Computed values

ScMnNi₄ (space group F-43m, cubic), copper at the nickel position, 1 in 16 / vdW-DF2 / electronic density of states near the Fermi level (within about 0.4 eV): 0.875 states/eV per atom / spin polarization near the Fermi level: -31.48 % / total magnetic moment per cell: 19.98 Bohr magnetons / largest atomic spin magnetic moment: 3.621 Bohr magnetons
Ca₃Ga₂Ge₄ (space group C2/m, monoclinic), aluminum at the germanium position (next to 1 Ga and 2 Ge), 1 in 12 / optPBE-vdW (remark: doubtful: it includes the strain energy of another functional's geometry) / ΔE_sub: 0.24 eV
NbMoB₂ (space group Amm2, orthorhombic), tantalum at the niobium position, 1 in 7 / MACE-MPA-0 (machine-learned potential) / ΔE_sub: -0.05 eV
CoAlSi (space group P21/m), neutral Si-on-Co antisite, 36-atom cell, from the pure elements / DFT (LDA) (remark: doubtful: it includes the strain energy of another functional's geometry) / energy of formation: 2.17 eV
PtNi₃Cu₂Al₄ (space group P3m1, trigonal) / DFT-r2SCAN / ΔEf: -0.45 eV/atom
Ba₂IrCu (space group R3m, rhombohedral) / TASK / electronic density of states near the Fermi level (within about 0.4 eV): 0.564 states/eV per atom
Ba₂Zn₄AlSn₃ (space group P-4m2, tetragonal), neutral vacant tin site (4-fold site), 30-atom cell / DFT-r2SCAN / electronic density of states near the Fermi level (within about 0.4 eV): 0.313 states/eV per atom
ilmenite NiTiO3 (space group R-3), P substituting for Ti, 1 in 8 / PBEsol+U (remark: not the ground state) / total magnetic moment per cell: 15 Bohr magnetons / largest atomic spin magnetic moment: 1.784 Bohr magnetons
Ag₂CdSiSe₂Te₂ (space group C2, monoclinic), gallium at the silicon position, 1 in 4 / r2SCAN+D3(BJ) / calculated largest Eg near the Fermi energy: 0.818 eV / calculated energy of the lowest unoccupied state relative to the highest occupied state: 0.000 eV
Ni3Si (space group Pm-3m), In substituting for Ni, 1 in 24 / r2SCAN-L (remark: doubtful: it includes the strain energy of another functional's geometry) / ΔE_sub: 2.02 eV
AgTl₂AsSe₄ (space group P1, triclinic), neutral hydrogen interstitial, 32-atom cell, from the pure elements / DFT-HSE06 (remark: doubtful: it includes the strain energy of another functional's geometry) / energy of formation: 1.45 eV
SrPuO₄ (space group R-3m, rhombohedral), sulfur at the oxygen position (4-fold site), 1 in 16 / DFT-PBEsol / unit-cell parameter a: 3.917 Å / average distance from the dopant site to its nearest neighbor: 2.374 Å / ΔV/V (per-atom volumes): 5.285 %
Nb₂MoSi (space group P4₂/mmc, tetragonal) / vdW-DF3-opt2 (remark: doubtful: it includes the strain energy of another functional's geometry) / ΔEf: -0.40 eV/atom
MgSc₃Pt₂ (space group Pmc2₁, orthorhombic) / DFT-r2SCAN / electronic density of states near the Fermi level (within about 0.4 eV): 0.794 states/eV per atom
Ca₄MgAg (space group P4/mmm, tetragonal), neutral magnesium-on-calcium antisite (4-fold site), 24-atom cell, from the pure elements / DFT-PBEsol / energy of formation: 0.13 eV
Pb2SnS2Se (space group P-3m1), (11-20) surface, 8.4 Å film / r2SCAN+rVV10 / VBM depth below vacuum: 4.63 eV
Mg2SnSiN4 (space group P21), As substituting for N (site 4 of 4), 1 in 16 / optB88-vdW (remark: doubtful: it includes the strain energy of another functional's geometry) / ΔE_sub: 2.62 eV
(110)-oriented PdNi₂Al₃ surface (space group P4/mmm, tetragonal), 8.2 Å film / DFT (LDA) / E_vac − EF: 4.96 eV
SrMgBiI (space group R-3m, rhombohedral), 2D sheet, 1 layer / HSE06+D3 / cleavage energy Ecl: 0.12 J/m^2
PbSe (lead(II) selenide) (space group P6₃/mmc, hexagonal), (10-10)-oriented surface, 3.6 Å film / DFT-r2SCAN / E_surf: 0.48 J/m^2
WPt₆Ni (space group P4/mmm, tetragonal) / vdW-DF / electronic density of states near the Fermi level (within about 0.4 eV): 1.071 states/eV per atom / spin polarization near the Fermi level: -15.61 % / largest atomic spin magnetic moment: 0.440 Bohr magnetons
BaRuP (space group P4/nmm), (101) surface, 7.4 Å film / r2SCAN+SOC (remark: doubtful: it includes the strain energy of another functional's geometry) / E_surf: 0.94 J/m^2
TiNi5Si (space group P4/mmm), Co substituting for Ni (12-fold site), 1 in 20 / DFT-PBEsol / ΔE_sub: 0.00 eV
SrPo (strontium polonide) (space group Fm-3m, cubic), (001)-oriented surface, 16.9 Å film / r2SCAN+SOC / calculated minimum direct band gap: 1.390 eV
FrLiZnPo₂ (space group I-4m2, tetragonal), antimony at the polonium position, 1 in 10 / DFT-HSE06 / unit-cell parameter a: 4.596 Å / lattice parameter c: 16.47 Å / mean dopant-site bond length (CN = 4): 2.809 Å / ΔV/V (per-atom volumes): -0.412 %
Pb4SSe3 (space group Pmm2), neutral Se interstitial, 32-atom cell, from the pure elements / r2SCAN+rVV10+SOC (remark: doubtful: it includes the strain energy of another functional's geometry) / energy of formation: 1.69 eV
(001)-oriented V₃Mo surface (space group Cmcm, orthorhombic), 8.6 Å film / DFT-HSE06 / E_vac − EF: 4.88 eV
Al₆C₃N₂ (space group R-3m, rhombohedral), tin at the aluminum position (next to 1 C and 3 N), 1 in 24 / DFT (LDA) (remark: doubtful) / total magnetic moment per cell: 0.001 Bohr magnetons / largest atomic spin magnetic moment: 0.000 Bohr magnetons
La12InSn3 (space group P4/mmm), neutral Sn vacancy (site 2 of 2), 32-atom cell, from the pure elements / r2SCAN+D3(BJ) (remark: doubtful: it includes the strain energy of another functional's geometry) / energy of formation: 4.30 eV
(010)-oriented WMoGeSi₃ surface (space group Cmcm, orthorhombic), 7.9 Å film / HISS (remark: doubtful: it includes the strain energy of another functional's geometry) / E_surf: 2.53 J/m^2
Al₃GaTeSeS₂ (space group Pm, monoclinic) / DFT-PBEsol / reciprocal of the direction-averaged inverse hole effective mass: 0.896 m0 / isotropic shear modulus μ (Hill approximation): 13.78 GPa / E_Hill: 36.64 GPa / ω_max(Γ) of the simulation cell: 443.5 1/cm / ν (Hill average): 0.329 / aggregate compressional wave velocity VP: 3.992 km/s
Cu2ZnSnS4 (space group Pmn21), I substituting for S (site 3 of 3), 1 in 16 / DFT-r2SCAN (remark: doubtful: two programs disagree under PBEsol) / total magnetic moment per cell: 0.926 Bohr magnetons